GaAlPBi (P3m1), on the lattice of GaAlPSb by vdW-DF3-opt2 → density of states within about 0.2 eV of the Fermi level 0.156 states/eV per atom, mean Fermi velocity 3.308 10⁵ m/s
tetragonal AgBSnO$_4$ (I$\bar{4}$) by evGW0@PBEsol → theoretical smallest direct gap 3.318 eV
rhombohedral Pb$_3$Sn$_2$SeTe$_4$ (R$\bar{3}$m), (11$\bar{2}$0) plane strained biaxially by +1.6% by r²SCAN → theoretical smallest direct gap 0.605 eV
RhCuAl (P-3m1) by GGA-PBEsol → formation energy -0.56 eV/atom
monoclinic MgCd$_3$S$_4$ (C2/m) by LC-ωPBE → lowest optical phonon at the zone centre (negative if imaginary) 73.35 cm⁻¹
tetragonal TaTi$_2$W$_3$ (P4/mmm) by r²SCAN → density of states within about 0.2 eV of the Fermi level 1.287 states/eV per atom, Drude plasma energy (mean over directions) 7.385 eV, Drude plasma energy (in the basal plane) 7.652 eV, Drude plasma energy (along c) 6.819 eV, resistivity times mean free path, ρλ (mean over directions) 4.993 10⁻¹⁶ Ω m², resistivity times mean free path, ρλ (in the basal plane) 4.538 10⁻¹⁶ Ω m²
tetragonal Mg$_4$CuGa (I422) by HSE → formation energy -0.11 eV/atom
rhombohedral CaInSeS (R3m) by r²SCAN+SOC → theoretical band gap 0.00 eV
tetragonal YAgAu$_2$ (P4/mmm) by r²SCAN → density 12.04 g/cm³, mean distance to the nearest neighbour 3.013 Å, lattice constant a 4.524 Å, lattice constant c 3.981 Å, mean distance from the Ag site to its 12 nearest neighbours 3.075 Å
tetragonal Hf$_2$RhGa (P4/mmm) by PET-OMAD-S (machine-learned potential) → formation energy -0.59 eV/atom
orthorhombic HfMoPt$_4$ (Pmmm) by PET-MAD-S 1.6 (machine-learned potential) (remark: without LO-TO splitting) → highest zone-center phonon frequency 185 cm-1
La3Tl2Zn (P-3m1) by PET-OMat-S (machine-learned potential) → transverse speed of sound in a polycrystal 1.201 km/s, elastic Debye temperature 129.3 K
tetragonal Y$_3$Rh$_2$Ag (P4/mmm), (001) biaxial strain, ε$_∥$ = +1.5%, ε$_⊥$ = 0 by r²SCAN → mean in-plane stress, positive in tension 3.030 GPa
tetragonal Ba$_4$PBiO (I4mm) by vdW-DF-cx (remark: without LO-TO splitting) → highest zone-center phonon frequency 279 cm-1
cubic Cu$_7$Ge (Fm$\bar{3}$m) by PET-OMAD-S (machine-learned potential) → shear modulus (Hill average) 43.44 GPa, Young's modulus (Hill average) 118.1 GPa, elastic constant C11 167.3 GPa, elastic constant C12 126.1 GPa, elastic constant C44 71.19 GPa, Poisson's ratio (Hill average) 0.359
tetragonal Mg$_2$AuNi (P4/mmm) by PET-OMat-S (machine-learned potential) → bulk modulus 85 GPa
hexagonal LiCuSe (P$\bar{6}$m2) by GGA-PBEsol → density of states within about 0.2 eV of the Fermi level 0.054 states/eV per atom, elastic constant C11 130.8 GPa, elastic constant C12 103.2 GPa, elastic constant C13 4.36 GPa, elastic constant C33 59.45 GPa, elastic constant C44 -2.17 GPa
monoclinic Pb$_4$Mg$_2$S$_3$Se$_3$ (C2/m) by r²SCAN → density 6.649 g/cm³, mean distance to the nearest neighbour 2.789 Å, lattice constant a 7.185 Å, lattice constant b 12.56 Å, lattice constant c 7.191 Å, β of the conventional cell 111.3 °
tetragonal CaAl$_2$Te$_4$ (I422) by PET-OMAD-S (machine-learned potential) → volume 30.3 Å³/atom
rhombohedral LaScIn$_2$O$_6$ (R$\bar{3}$), same cell size and shape as LaAlIn$_2$O$_6$ by r²SCAN → mean distance to the nearest neighbour 2.096 Å, mean distance from the Sc site to its 6 nearest neighbours 2.080 Å
orthorhombic HfNi$_5$ (Cmmm), same cell size and shape as HfPd$_5$ by HSE (remark: doubtful) → lowest optical phonon at the zone centre (negative if imaginary) -394.7 cm⁻¹
tetragonal CoRh$_2$Pd (I$\bar{4}$m2) by GGA-PBEsol → elastic constant C12 203.0 GPa, elastic constant C13 181.7 GPa, elastic constant C33 356.0 GPa, elastic constant C44 149.7 GPa, largest spin moment on one atom 1.872 μB, Poisson's ratio (Hill average) 0.292
monoclinic NbAsP (C2/m), +3.6% shear, axes [001] and [010] by r²SCAN (remark: without LO-TO splitting) → highest zone-center phonon frequency 375 cm-1
monoclinic YAgSn$_2$S$_4$ (P2/m), ε_[001] = -2%, uniaxial by HSE → theoretical smallest direct gap 1.264 eV